{"formula": "4H-SiC", "sg": "P63mc", "case": "vanadium (V, which isn't a vacancy) on Si's site next to interstitial H, on the quasi-cubic site of Si, net spin 1 μB at charge +1 and 2 μB at charge 0", "xc": "HISS", "remark": "this method missed its lab check", "donor level (+/0) above Ev [eV]": 1.27, "donor level (+/0) below Ec [eV]": 2.42}
{"formula": "ordered Hf0.5Zr0.5O2", "sg": "No. 7", "case": "substitutional aluminum on the hafnium site (Al_Hf), total spin moment of 1 μB in the 0 charge state and 0 μB in the -1 charge state", "xc": "DD-r2SCAN", "remark": "the same atoms are lower as another defect", "acceptor level (0/−) above Ev [eV]": 1.48, "acceptor level (0/−) below Ec [eV]": 4.85}
{"formula": "C-type lanthanum oxide", "case": "substitutional tungsten on the lanthanum site (W_La), Wyckoff 24d, CN = 6 (O), d_avg = 2.45 Å", "xc": "HSE06", "remark": "spin-orbit coupling matters here, and is left out; less sure for a partly filled d or f shell; r2SCAN misplaces the host's 4f levels; a charge may not be stable; the host's gap may be too narrow", "triple donor level (3+/2+) above Ev [eV]": 3.27, "triple donor level (3+/2+) below Ec [eV]": 1.68, "double donor level (2+/+) above Ev [eV]": 3.51, "double donor level (2+/+) below Ec [eV]": 1.43, "double acceptor level (−/2−) above Ev [eV]": 4.76, "double acceptor level (−/2−) below Ec [eV]": 0.18}
{"formula": "ordered AlSb0.5As0.5", "sg": "No. 115", "case": "tungsten interstitial (W_i), alloy with an ordered atomic arrangement", "xc": "HSE06", "remark": "a lower state may be missing; spin-orbit coupling matters here, and is left out; less sure for a partly filled d or f shell; this method missed its lab check", "donor level (+/0) above Ev [eV]": 0.90, "donor level (+/0) below Ec [eV]": 0.45}
{"formula": "monoclinic zirconia", "case": "substitutional scandium on the zirconium site neighboring an oxygen-site vacancy (Sc_Zr–V_O), ground-state structure at each charge state q", "xc": "HSE06", "remark": "its two charges lie on unlike sites or axes; not checked against measurements", "donor level (+/0) above Ev [eV]": 4.03, "∂(ε(+1/0) − E_VBM)/∂P [meV/GPa]": -4, "d[EC − ε(+1/0)]/dP [meV/GPa]": 0}
{"formula": "ordered Mg0.5Zn0.5O", "sg": "No. 26", "case": "substitutional sodium on the zinc site (Na_Zn), alloy with an ordered atomic arrangement", "xc": "DD-RSH-CAM", "remark": "the host's gap may be too wide; this method missed its lab check", "donor level (+/0) above Ev [eV]": 1.56, "donor level (+/0) below Ec [eV]": 4.17, "acceptor level (0/−) above Ev [eV]": 2.20, "acceptor level (0/−) below Ec [eV]": 3.53}
{"formula": "beta-gallium oxide", "case": "substitutional molybdenum on the gallium site (Mo_Ga), Ga sublattice position coordinated by 6 O atoms, mean separation 2.00 Å, total spin magnetization 0 μB (charge state +3), 1 μB (charge state +2), metastable state of the +3 defect", "xc": "HSE06", "triple donor level (3+/2+) above Ev [eV]": 1.14, "triple donor level (3+/2+) below Ec [eV]": 3.07}
{"formula": "YAG (Y3Al5O12)", "sg": "Ia-3d", "case": "interstitial B", "xc": "G₀W₀@r2SCAN + r2SCAN relaxation energies", "remark": "a lower state may be missing; a charge may not be stable; the carriers may be the host's own; the host's gap may be too narrow; not converged with the cell's size; not checked against measurements", "triple acceptor level (2−/3−) above Ev [eV]": 6.62}
{"formula": "cubic scandium oxide", "sg": "No. 206", "case": "substitutional zirconium on the scandium site neighboring a hydrogen interstitial (Zr_Sc–H_i), ground-state structure at each charge state q", "xc": "HSE06", "remark": "the pair may not be bound; not checked against measurements", "transition level (0/2−) above Ev [eV]": 5.48, "∂(ε(0/-2) − E_VBM)/∂P [meV/GPa]": 20, "d[EC − ε(0/-2)]/dP [meV/GPa]": -11}
{"formula": "InAlP2", "sg": "P-4m2", "case": "Ti on Al's site", "xc": "HSE06", "remark": "less sure for a partly filled d or f shell; this method missed its lab check", "donor level (+/0) above Ev [eV]": 0.66, "donor level (+/0) below Ec [eV]": 1.61, "acceptor level (0/−) above Ev [eV]": 1.67, "acceptor level (0/−) below Ec [eV]": 0.59}
{"formula": "an extra Ru atom in amorphous GeSe", "case": "mean over cells' lowest sites", "xc": "r2SCAN+rVV10 on r2SCAN geometries", "remark": "not checked against measurements; a learned potential made the glass; a charge between them is left out, as it didn't stay on the guest", "transition level (2+/0) above Ev [eV]": 0.19}
{"formula": "rutile SnO2", "sg": "P42/mnm", "case": "Fe on Sn's site, in its lowest form at each charge", "xc": "HSE06", "remark": "not checked against measurements", "acceptor level (0/−) above Ev [eV]": 0.98, "∂(ε(0/-1) − E_VBM)/∂P [meV/GPa]": 19, "d[EC − ε(0/-1)]/dP [meV/GPa]": 36}
{"formula": "ferroelectric lithium tantalate", "sg": "No. 161", "case": "substitutional nickel on the tantalum site (Ni_Ta)", "xc": "HSE06", "remark": "less sure for a partly filled d or f shell; a charge may not be stable; the host's gap is unsure; this method missed its lab check", "double donor level (2+/+) above Ev [eV]": 1.20, "double donor level (2+/+) below Ec [eV]": 4.23, "double acceptor level (−/2−) above Ev [eV]": 1.69, "double acceptor level (−/2−) below Ec [eV]": 3.73, "triple acceptor level (2−/3−) above Ev [eV]": 1.91, "triple acceptor level (2−/3−) below Ec [eV]": 3.52}
{"formula": "YAl3N4", "sg": "Cm", "case": "Au on Al's site, an ordered alloy, on the 2a site with 4 N neighbours at a mean 1.96 Å", "xc": "r2SCAN with HSE06 band edges", "remark": "spin-orbit coupling matters here, and is left out; less sure for a partly filled d or f shell; a charge may not be stable; an unsure finite-size correction; the carriers may be the host's own; the host's gap may be too narrow", "transition level (4+/3+) above Ev [eV]": 0.26, "transition level (4+/3+) below Ec [eV]": 3.45}
{"formula": "α-alumina", "sg": "No. 167", "case": "substitutional carbon on the oxygen site (C_O), total magnetic moment 0 μB for q = +6 and 1 μB for q = +5, metastable configuration at q = +6", "xc": "DD-r2SCAN", "remark": "it has rearranged away from the named sites; one charge is never the lowest (negative U); the same atoms are lower as another defect; an unsure charge correction", "transition level (6+/5+) above Ev [eV]": 2.00, "transition level (6+/5+) below Ec [eV]": 8.15}
{"formula": "c-indium oxide", "case": "substitutional zinc on the indium site neighboring an indium-site vacancy (Zn_In–V_In), 6-fold O-coordinated In site (mean distance 2.18 Å) and 6-fold O-coordinated In site (mean distance 2.19 Å), total magnetic moment 0 μB for q = -2 and 1 μB for q = -3, metastable configuration for q = -2", "xc": "r2SCAN", "remark": "one charge is never the lowest (negative U); the pair isn't bound at some charges; this method missed its lab check", "triple acceptor level (2−/3−) above Ev [eV]": 1.37, "triple acceptor level (2−/3−) below Ec [eV]": 0.30}
{"formula": "GeAsSe", "sg": "Pnna", "case": "interstitial B", "xc": "HSE06", "remark": "a lower state may be missing; the guest may have taken a host atom's site; a charge may not be stable; this method missed its lab check", "transition level (3+/+) above Ev [eV]": 0.12, "donor level (+/0) above Ev [eV]": 1.31, "donor level (+/0) below Ec [eV]": 0.98}
{"formula": "ζ-niobium pentoxide", "case": "nickel interstitial (Ni_i)", "xc": "r2SCAN with HSE06 band edges", "remark": "a lower state may be missing; less sure for a partly filled d or f shell; a charge may not be stable; the host's gap is unsure", "donor level (+/0) above Ev [eV]": 3.77, "donor level (+/0) below Ec [eV]": 0.29}
{"formula": "Al7BN8", "sg": "Cm, no. 8", "case": "substitutional bismuth impurity at the aluminum site, an ordered alloy, on the 4b site with 4 N neighbours at a mean 1.88 Å", "xc": "DD-RSH-CAM", "remark": "spin-orbit coupling matters here, and is left out; a charge may not be stable; the carriers may be the host's own", "double acceptor level (−/2−) above Ev [eV]": 5.18, "double acceptor level (−/2−) below Ec [eV]": 0.71}
{"formula": "low quartz (silica)", "case": "substitutional boron on the silicon site neighboring a copper interstitial (B_Si–Cu_i), total spin moment of 1 μB in the +1 charge state and 0 μB in the 0 charge state", "xc": "DD-r2SCAN", "donor level (+/0) above Ev [eV]": 4.81, "donor level (+/0) below Ec [eV]": 5.77}
{"formula": "zinc blende cadmium telluride", "sg": "No. 216", "case": "palladium interstitial (Pd_i)", "xc": "r2SCAN+rVV10 with HSE06 band edges", "remark": "a lower state may be missing; spin-orbit coupling matters here, and is left out; less sure for a partly filled d or f shell", "donor level (+/0) above Ev [eV]": 0.34, "donor level (+/0) below Ec [eV]": 1.24}
{"formula": "cubic yttrium oxide", "sg": "No. 206", "case": "substitutional germanium on the yttrium site neighboring an oxygen-site vacancy (Ge_Y–V_O), ground-state structure at each charge state q", "xc": "DD-r2SCAN", "remark": "not checked against measurements", "transition level (+/−) above Ev [eV]": 5.10, "∂(ε(+1/-1) − E_VBM)/∂P [meV/GPa]": 28, "d[EC − ε(+1/-1)]/dP [meV/GPa]": 1}
{"formula": "hexagonal gallium nitride", "case": "substitutional beryllium on the gallium site neighboring substitutional zinc on the gallium site (Be_Ga–Zn_Ga), total spin moment of 1 μB in the -1 charge state and 0 μB in the -2 charge state", "xc": "r2SCAN", "remark": "the pair isn't bound at some charges; this method missed its lab check", "double acceptor level (−/2−) above Ev [eV]": 0.68, "double acceptor level (−/2−) below Ec [eV]": 1.69}
{"formula": "Te_S–V_S complex with both defects in the same S plane of free-standing monolayer 2H-MoS2", "xc": "r2SCAN+rVV10 + SOC", "remark": "such values missed their lab check", "acceptor level (0/−) above Ev [eV]": 1.50, "acceptor level (0/−) below Ec [eV]": 0.23, "vacuum-referenced (0/-1) charge transition level [eV]": -4.62}
{"formula": "germanium-I", "case": "iron substitutional (Fe_Ge), ground-state structure at each charge state q", "xc": "HSE06", "remark": "the spin is unsure", "double acceptor level (−/2−) above Ev [eV]": 0.48, "∂(ε(-1/-2) − E_VBM)/∂P [meV/GPa]": 17, "d[EC − ε(-1/-2)]/dP [meV/GPa]": 34, "observed": "Ge (Fd-3m): defect level above the valence band 0.34 eV (for Fe, double acceptor, first ionization)"}
{"formula": "Ge4SeS3", "sg": "P-1", "case": "interstitial Mo, an ordered alloy", "xc": "DD-RSH-CAM", "remark": "a lower state may be missing; less sure for a partly filled d or f shell; this method missed its lab check", "triple donor level (3+/2+) above Ev [eV]": 0.45, "triple donor level (3+/2+) below Ec [eV]": 1.12, "transition level (2+/0) above Ev [eV]": 0.88, "transition level (2+/0) below Ec [eV]": 0.69, "transition level (0/2−) above Ev [eV]": 1.23, "transition level (0/2−) below Ec [eV]": 0.34}
{"formula": "monoclinic HfO2", "sg": "P21/c", "case": "Al on Hf's site next to a vacancy of O, on the O site with 3 Hf neighbours at a mean 2.08 Å, net spin 1 μB at charge +2 and 0 μB at charge +1, in a metastable form at charge +1", "xc": "r2SCAN", "remark": "one charge would lose its carrier to a band; this method missed its lab check", "double donor level (2+/+) above Ev [eV]": -0.08, "double donor level (2+/+) below Ec [eV]": 4.67}
{"formula": "As2Se3 (arsenic triselenide)", "sg": "No. 12", "case": "substitutional rhenium on the arsenic site (Re_As), at the 4i position with 6 Se nearest neighbours at 2.68 Å on average", "xc": "DD-RSH-CAM", "remark": "spin-orbit coupling matters here, and is left out; less sure for a partly filled d or f shell; a charge may not be stable; this method missed its lab check", "donor level (+/0) above Ev [eV]": 0.83, "donor level (+/0) below Ec [eV]": 0.10, "acceptor level (0/−) above Ev [eV]": 0.90, "acceptor level (0/−) below Ec [eV]": 0.03, "double acceptor level (−/2−) above Ev [eV]": 0.93, "double acceptor level (−/2−) below Ec [eV]": 0.01}
{"formula": "Ga on In's site beside a vacancy of Se in free-standing monolayer InSe", "xc": "rev-vdW-DF2", "remark": "such values missed their lab check", "acceptor level (0/−) above Ev [eV]": 1.72, "acceptor level (0/−) below Ec [eV]": -0.25, "vacuum-referenced (0/-1) charge transition level [eV]": -4.44, "double acceptor level (−/2−) above Ev [eV]": 2.33, "double acceptor level (−/2−) below Ec [eV]": -0.87, "vacuum-referenced (-1/-2) charge transition level [eV]": -3.83}
{"formula": "Pb2ZrTiO6", "sg": "R3m", "case": "interstitial Co", "xc": "HSE06", "remark": "a lower state may be missing; less sure for a partly filled d or f shell; the host's gap is unsure; this method missed its lab check", "triple donor level (3+/2+) above Ev [eV]": 1.31, "triple donor level (3+/2+) below Ec [eV]": 2.61, "double donor level (2+/+) above Ev [eV]": 2.46, "double donor level (2+/+) below Ec [eV]": 1.46}
{"formula": "interstitial Ag in Si-rich a-SiN:H (13 at.% H)", "case": "ensemble mean over amorphous models, lowest-energy site in each", "xc": "DD-PBE0 on r2SCAN geometries", "remark": "not checked against measurements; the glass is a bond-switching model", "transition level (+/−) above Ev [eV]": 2.00}
{"formula": "wurtzite zinc oxide", "sg": "No. 186", "case": "substitutional silver on the zinc site neighboring substitutional fluorine on the oxygen site (Ag_Zn–F_O), ground-state structure at each charge state q", "xc": "DD-r2SCAN", "remark": "not checked against measurements", "donor level (+/0) above Ev [eV]": 1.12, "∂(ε(+1/0) − E_VBM)/∂P [meV/GPa]": -1, "d[EC − ε(+1/0)]/dP [meV/GPa]": 17}